Q: What does LDA give for BiIn2Te [R-3m]?
A: The D(E) averaged from about 0.2 eV below to about 0.2 eV above EF is 0.379 states/eV per atom, the mean Fermi velocity ⟨vF⟩ is 9.803 10⁵ m/s, the Voigt–Reuss–Hill shear modulus is 22.18 GPa, the Hill Young's modulus EH is 58.46 GPa, the second-order elastic constant C11 is 81.19 GPa and the second-order elastic constant C12 is 35.30 GPa.

Task: estimate the HSE06 result for NbZr2C3 [I4/mmm].
Answer: D(E) averaged from about 0.2 eV below to about 0.2 eV above EF 0.206 states/eV per atom

Q: What does SG4 give for ordered Ba0.5Ca0.5 [Cmmm]?
A: The D(E) averaged from about 0.2 eV below to about 0.2 eV above EF is 1.220 states/eV per atom, the mean Fermi velocity ⟨vF⟩ is 2.888 10⁵ m/s and the ħω_p (directional average) is 2.615 eV.

Q: What does PBEsol give for anti-ThCr2Si2-type BiGd2O2 (under uniaxial strain of -0.5% in the [001] direction)?
A: The D(E) averaged from about 0.2 eV below to about 0.2 eV above EF is 0.139 states/eV per atom, the spin polarisation in the vicinity of the Fermi level is -10.12 %, the largest on-site spin moment is 6.830 μB, the strain energy Es is 0.148 meV/atom and the uniaxial stress (tension positive) is -0.470 GPa.

Task: estimate the PBEsol result for AlHfSe [P4/nmm].
Answer: D(E) averaged from about 0.2 eV below to about 0.2 eV above EF 0.416 states/eV per atom, second-order elastic constant C11 141.5 GPa, second-order elastic constant C12 144.3 GPa, second-order elastic constant C13 59.77 GPa, second-order elastic constant C33 207.9 GPa and second-order elastic constant C44 67.02 GPa

Task: estimate the HSE06 result for AlLa3C [Pm-3m] (with the lattice vectors of La3AlO).
Answer: D(E) averaged from about 0.2 eV below to about 0.2 eV above EF 0.485 states/eV per atom

Q: What does LDA give for delta-WN [P-6m2] (-1% biaxial strain in the (10-10) plane)?
A: The D(E) averaged from about 0.2 eV below to about 0.2 eV above EF is 0.464 states/eV per atom, the mean Fermi velocity ⟨vF⟩ is 7.623 10⁵ m/s, the strain energy Es is 5.657 meV/atom and the mean in-plane stress σ∥ (positive = tensile) is -9.332 GPa.

Task: estimate the HSE06 result for CdHfSc4 [P4/mmm].
Answer: D(E) averaged from about 0.2 eV below to about 0.2 eV above EF 1.008 states/eV per atom

Q: What does PBEsol+SOC give for MoHfWO6 [P312] (remark: doubtful)?
A: The D(E) averaged from about 0.2 eV below to about 0.2 eV above EF is 0.648 states/eV per atom, the largest on-site spin moment is 0.086 μB and the largest magnitude of the atomic orbital moment μL is 0.003 μB.

Task: estimate the r2SCAN+rVV10 result for PtV2Si2 [Immm] (with the lattice vectors of V2NiSi2).
Answer: D(E) averaged from about 0.2 eV below to about 0.2 eV above EF 0.474 states/eV per atom

Task: estimate the HSE06 result for TaTiSb [I4/mmm].
Answer: D(E) averaged from about 0.2 eV below to about 0.2 eV above EF 0.413 states/eV per atom

Q: What does LDA give for Sc2Se [P63mc] (with the lattice vectors of Sc2S)?
A: The D(E) averaged from about 0.2 eV below to about 0.2 eV above EF is 0.822 states/eV per atom.

Q: What does PBEsol give for IrCuHf2 [Fm-3m]?
A: The D(E) averaged from about 0.2 eV below to about 0.2 eV above EF is 0.697 states/eV per atom, the Voigt–Reuss–Hill shear modulus is 49.16 GPa, the Hill Young's modulus EH is 135.4 GPa, the second-order elastic constant C11 is 231.2 GPa, the second-order elastic constant C12 is 160.5 GPa and the second-order elastic constant C44 is 61.31 GPa.

Q: What does HSE06 give for InTi2 [P63/mmc]?
A: The D(E) averaged from about 0.2 eV below to about 0.2 eV above EF is 0.696 states/eV per atom, the Voigt–Reuss–Hill shear modulus is 65.21 GPa, the Hill Young's modulus EH is 165.3 GPa, the second-order elastic constant C11 is 217.7 GPa, the second-order elastic constant C12 is 113.6 GPa and the second-order elastic constant C13 is 35.90 GPa.

Task: estimate the r2SCAN result for Mo4HfSc [F-43m] (external pressure of 5 GPa).
Answer: D(E) averaged from about 0.2 eV below to about 0.2 eV above EF 0.695 states/eV per atom

Task: estimate the r2SCAN result for AlCuPtAg [Pmmm].
Answer: D(E) averaged from about 0.2 eV below to about 0.2 eV above EF 0.342 states/eV per atom and mean Fermi velocity ⟨vF⟩ 7.662 10⁵ m/s

Task: estimate the LDA result for VMnInCl6 [P312] (remark: doubtful: it relaxed to a cell whose proportions differ from the given one's by over 8%).
Answer: D(E) averaged from about 0.2 eV below to about 0.2 eV above EF 0.559 states/eV per atom, spin polarisation in the vicinity of the Fermi level 99.99 % and largest on-site spin moment 4.289 μB

Q: What does rSCAN give for La2PdAl6 [P-3m1]?
A: The D(E) averaged from about 0.2 eV below to about 0.2 eV above EF is 0.557 states/eV per atom.

Q: What does r2SCAN give for MnCo2Al4 [R-3m] (remark: not the ground state)?
A: The D(E) averaged from about 0.2 eV below to about 0.2 eV above EF is 0.365 states/eV per atom, the spin polarisation in the vicinity of the Fermi level is -28.65 % and the largest on-site spin moment is 3.272 μB.

Q: What does TM give for Pt2Ti3Si [P4/mmm]?
A: The D(E) averaged from about 0.2 eV below to about 0.2 eV above EF is 0.870 states/eV per atom.

Task: estimate the r2SCAN result for TaNi2Si2 [I4/mmm].
Answer: D(E) averaged from about 0.2 eV below to about 0.2 eV above EF 0.459 states/eV per atom, ħω_p (directional average) 4.056 eV, intraband plasma frequency ωp (E ∥ ab) 3.771 eV, Drude plasma energy ħω_p along the c axis 4.572 eV, bulk resistivity × MFP, directional mean 13.64 10⁻¹⁶ Ω m² and basal-plane ρλ 14.71 10⁻¹⁶ Ω m²

Q: What does PBEsol+SOC give for Sn2Cd2LaBa [P-3m1]?
A: The D(E) averaged from about 0.2 eV below to about 0.2 eV above EF is 0.505 states/eV per atom.

Task: estimate the optPBE-vdW result for Ag2LaSrSb2 [P-3m1].
Answer: D(E) averaged from about 0.2 eV below to about 0.2 eV above EF 0.417 states/eV per atom

Task: estimate the PBEsol result for NiGe [Pmmn].
Answer: D(E) averaged from about 0.2 eV below to about 0.2 eV above EF 0.324 states/eV per atom and mean Fermi velocity ⟨vF⟩ 5.863 10⁵ m/s

Q: What does PBEsol give for ZrIrZnIn [F-43m] (-1% uniaxial strain along [110])?
A: The D(E) averaged from about 0.2 eV below to about 0.2 eV above EF is 0.209 states/eV per atom, the mean Fermi velocity ⟨vF⟩ is 2.645 10⁵ m/s, the strain energy Es is 0.005 meV/atom and the uniaxial stress (tension positive) is -0.096 GPa.

Task: estimate the HSE06 result for AlRhTa [Imma] (with the lattice vectors of TaCuAl).
Answer: D(E) averaged from about 0.2 eV below to about 0.2 eV above EF 0.678 states/eV per atom

Task: estimate the LDA result for Au3Ag [Pmm2].
Answer: D(E) averaged from about 0.2 eV below to about 0.2 eV above EF 0.324 states/eV per atom and mean Fermi velocity ⟨vF⟩ 10.94 10⁵ m/s

Task: estimate the r2SCAN result for ordered Ti0.25Hf0.75 [P4/mmm].
Answer: D(E) averaged from about 0.2 eV below to about 0.2 eV above EF 1.722 states/eV per atom, mean Fermi velocity ⟨vF⟩ 2.973 10⁵ m/s, ħω_p (directional average) 5.534 eV, intraband plasma frequency ωp (E ∥ ab) 5.029 eV, Drude plasma energy ħω_p along the c axis 6.426 eV and bulk resistivity × MFP, directional mean 6.510 10⁻¹⁶ Ω m²

Task: estimate the LDA result for B2 AlPd [Pm-3m] (under biaxial strain of +2.4% in the (001) plane).
Answer: D(E) averaged from about 0.2 eV below to about 0.2 eV above EF 0.321 states/eV per atom and mean Fermi velocity ⟨vF⟩ 10.25 10⁵ m/s

Q: What does HSE06 give for InAgCu3 [Cm] (external pressure of 5 GPa) (remark: doubtful: it relaxed to a cell whose proportions differ from the given one's by over 8%)?
A: The D(E) averaged from about 0.2 eV below to about 0.2 eV above EF is 0.236 states/eV per atom.

Task: estimate the HSE06 result for V2WMo [Fm-3m].
Answer: D(E) averaged from about 0.2 eV below to about 0.2 eV above EF 0.644 states/eV per atom and mean Fermi velocity ⟨vF⟩ 6.976 10⁵ m/s

Q: What does LDA (VWN) give for Sn2Ti [Fddd]?
A: The D(E) averaged from about 0.2 eV below to about 0.2 eV above EF is 0.458 states/eV per atom.